First-principles data

Formula; Symmetry; System; Functional; Remark; Result
alpha-Ga2O3; R-3c; Ti replacing Ga (TiGa), charge state +1, free-carrier scattering neglected, defect concentration 1 × 10²⁰ cm⁻³, directionally averaged; HSE06 (partly with r²SCAN force constants) + T-matrix and Boltzmann transport; the same calculation in r2SCAN missed its lab check on dopants that give free carriers; lattice thermal conductivity at 300 K (with only the defect's mass change) 14.6 W/(m K)
GaN; -; Cd replacing Ga (CdGa), charge state -1, free-carrier scattering neglected, defect concentration 1 × 10²⁰ cm⁻³, directionally averaged; HSE06 (partly with r²SCAN force constants) + T-matrix and Boltzmann transport; "the same calculation in r2SCAN missed its lab check on dopants that give free carriers; the defect's scattering is probably a little low"; lattice thermal conductivity at 300 K (with only the defect's force-constant change) 156 W/(m K)
rutile O2Sn; P42/mnm; Nb replacing Sn (NbSn), q = +1, w/o free-carrier scattering, directional avg.; PBEsol (partly with r²SCAN force constants) + T-matrix and Boltzmann transport; "the same calculation in r2SCAN missed its lab check on dopants that give free carriers; the defect's scattering is probably a little low; the change in the bonds probably reaches beyond the atoms calculated"; "lattice thermal conductivity at 300 K (1e17 defects/cm³) 38.4 W/(m K); lattice thermal conductivity at 300 K (1e18 defects/cm³) 38.3 W/(m K); lattice thermal conductivity at 300 K (1e19 defects/cm³) 37.6 W/(m K); lattice thermal conductivity at 300 K (1e20 defects/cm³) 33.3 W/(m K); lattice thermal conductivity at 300 K (1e21 defects/cm³) 20.3 W/(m K)"
GaInO4Zn; R3m; Ta replacing Zn (TaZn), ordered host, 1×10²⁰ defects per cm³ in charge state +3, excluding free-carrier scattering; HSE06 (partly with r²SCAN force constants) + T-matrix and Boltzmann transport; "the same calculation in r2SCAN missed its lab check on dopants that give free carriers; the defect's scattering is probably a little low; the real, disordered material conducts heat much less well"; "lattice thermal conductivity at 300 K (perpendicular to c) 18.4 W/(m K); lattice thermal conductivity at 300 K (along c) 13.3 W/(m K)"
AlN; -; Ge replacing Al (GeAl), 1E20 defects/cc, defect charge +1, free-carrier scattering off; r²SCAN + T-matrix and Boltzmann transport; "this method missed its lab check on dopants that give free carriers; the defect's scattering is probably a little low"; "lattice thermal conductivity at 300 K (perpendicular to c) 192 W/(m K); lattice thermal conductivity at 300 K (along c) 186 W/(m K)"
3C-CSi; F-43m; B replacing Si (BSi), 1E20 defects/cc, defect charge -1, free-carrier scattering off; PBEsol (partly with r²SCAN force constants) + T-matrix and Boltzmann transport; the same calculation in r2SCAN missed its lab check on dopants that give free carriers; lattice thermal conductivity at 300 K (with only the defect's mass change) 403 W/(m K)
InN; -; Mg replacing In (MgIn), charge state -1, free-carrier scattering neglected, defect concentration 1 × 10²⁰ cm⁻³, directionally averaged; r²SCAN + T-matrix and Boltzmann transport; "this method missed its lab check on dopants that give free carriers; the defect's scattering is probably a little low"; "lattice thermal conductivity at 300 K (free paths limited by boundaries to 20 nm) 9.97 W/(m K); lattice thermal conductivity at 300 K (free paths limited by boundaries to 100 nm) 22.0 W/(m K); lattice thermal conductivity at 300 K (free paths limited by boundaries to 1000 nm) 42.9 W/(m K)"
AsIn; -; Te replacing As (TeAs), +1 charge state, excluding phonon scattering by free carriers; HSE06 (partly with r²SCAN force constants) + T-matrix and Boltzmann transport; "the same calculation in r2SCAN missed its lab check on dopants that give free carriers; the defect's scattering is probably a little low"; "lattice thermal conductivity at 300 K (1e17 defects/cm³) 27.2 W/(m K); lattice thermal conductivity at 300 K (1e18 defects/cm³) 27.1 W/(m K); lattice thermal conductivity at 300 K (1e19 defects/cm³) 25.8 W/(m K); lattice thermal conductivity at 300 K (1e20 defects/cm³) 19.7 W/(m K); lattice thermal conductivity at 300 K (1e21 defects/cm³) 10.4 W/(m K)"
InP; -; I replacing P (IP), 1E20 defects/cc, defect charge +2, free-carrier scattering off; PBEsol (partly with r²SCAN force constants) + T-matrix and Boltzmann transport; "the same calculation in r2SCAN missed its lab check on dopants that give free carriers; the defect's scattering is probably a little low"; lattice thermal conductivity at 300 K (with only the defect's force-constant change) 19.2 W/(m K)
diamond (C); -; substitutional Na impurity (NaC), neutral defect with 3 unpaired electrons; HSE06 (partly with r²SCAN force constants) + T-matrix and Boltzmann transport; "the same calculation in r2SCAN missed its lab check; leaves out scattering by the defect's spin or reorientation; rough, as it's largely extrapolated to long waves; from a small supercell, whose images affect the defect strongly; rough, as an atom is too loosely held to be harmonic"; lattice thermal conductivity at 300 K (1e21 defects/cm³) 114 W/(m K)
c-AsB; -; C replacing B (CB), charge state q = 0, spin S = 1/2, defect density 1×10²⁰ cm⁻³; PBEsol (partly with r²SCAN force constants) + T-matrix and Boltzmann transport; "the same calculation in r2SCAN missed its lab check; leaves out scattering by the defect's spin or reorientation; rough, as its electronic state depends on the k-points; sensitive to a small gap between the defect's levels"; "lattice thermal conductivity at 300 K (with only the defect's mass change) 1250 W/(m K); lattice thermal conductivity at 300 K (with only the defect's force-constant change) 248 W/(m K)"
Si; -; substitutional Zr impurity (ZrSi), 1×10²⁰ cm⁻³ neutral defects, Zr displaced from the lattice site after relaxation; PBEsol (partly with r²SCAN force constants) + T-matrix and Boltzmann transport; "the same calculation in r2SCAN missed its lab check; from a small supercell, whose images affect the defect strongly"; "lattice thermal conductivity at 300 K (free paths limited by boundaries to 20 nm) 9.87 W/(m K); lattice thermal conductivity at 300 K (free paths limited by boundaries to 100 nm) 16.0 W/(m K); lattice thermal conductivity at 300 K (free paths limited by boundaries to 1000 nm) 24.0 W/(m K)"